With DFT-HSE06, we obtain for tantalum in an interstitial position in β-Si3N4 (charge +3, spin 1, about S6 symmetry, nucleus: Si with 4 N at 1.72 to 1.75 Å, 4.55 Å from the atom with the most spin, mean of 6 alike) a Voronoi atomic spin population ρ of 0.001 electrons.
Calculations on a vacancy of Si next to interstitial O in 4H-SiC in P63mc (4H polytype, charge +1, spin 1/2, on the hexagonal site of Si, about Cs symmetry, nucleus: Si with 4 C at 1.84 to 1.89 Å, 1.84 Å from the atom with the most spin, mean of 3 alike) with DFT-HSE06 (remark: a lower, rearranged state exists) yield a Voronoi atomic spin population ρ of 0.011 electrons, a Ns↑ − Ns↓ in the atom's PAW sphere of -0.004 electrons, a l = 1 component of the spin population in the atom's PAW sphere of -0.009 electrons and a d-orbital spin population in the atom's PAW sphere of 0.012 electrons.
With r2SCAN on HSE06 geometries, we obtain for a vacancy–aluminum defect pair (Va_O–Al_Zr) in HfZrO4 in Pc, no. 7 (polar orthorhombic phase, Hf and Zr in alternate (001) planes, charge +2, spin 1/2, on the O site with 2 Hf and 2 Zr at a mean 2.19 Å, about C1 symmetry, nucleus: Hf with 6 O at 2.00 to 2.21 Å, 3.26 Å from the atom with the most spin) a Voronoi atomic spin population ρ of -0.004 electrons.
Calculations on substitutional iron on the hafnium site in monoclinic HfO2 in P21/c, no. 14 (charge 0, spin 2, about C1 symmetry, nucleus: Hf with 7 O at 2.04 to 2.23 Å, 3.13 Å from the atom with the most spin) with PBEsol on HSE06 geometries (remark: the ground state is unsure) yield a Voronoi atomic spin population ρ of 0.004 electrons.
Calculations on F on O's site next to Sn on Si's site in alpha-quartz SiO2 in P3221 (charge 0, spin 1/2, about C1 symmetry, nucleus: Si with 4 O at 1.59 to 1.62 Å, 3.31 Å from the atom with the most spin) with DFT-HSE06 yield a Voronoi atomic spin population ρ of 0.005 electrons, a Ns↑ − Ns↓ in the atom's PAW sphere of 0.001 electrons, a l = 1 component of the spin population in the atom's PAW sphere of 0.002 electrons and a d-orbital spin population in the atom's PAW sphere of 0.002 electrons.
With r2SCAN on HSE06 geometries, we obtain for a vacancy–gallium defect pair (Va_Si–Ga_Si) in diamond cubic Si (charge -1, spin 1, about C3v symmetry, nucleus: Ga with 3 Si at 2.39 Å, part of the defect, 3.73 Å from the atom with the most spin) a Voronoi atomic spin population ρ of -0.011 electrons.
Calculations on a vacancy–vacancy defect pair (Va_Si–Va_O) in hafnon (HfSiO4) (charge -3, spin 1/2, about Cs symmetry, nucleus: Si with 4 O at 1.63 Å, 2.93 Å from the atom with the most spin) with PBEsol on HSE06 geometries yield a Voronoi atomic spin population ρ of 0.010 electrons.
With DD-PBE0 on HSE06 geometries, we obtain for interstitial zirconium in monoclinic ZrO2 (charge +3, spin 1/2, about C1 symmetry, nucleus: Zr with 7 O at 2.01 to 2.36 Å and 1 Zr at 2.57 Å, 2.57 Å from the atom with the most spin) a Voronoi atomic spin population ρ of 0.331 electrons.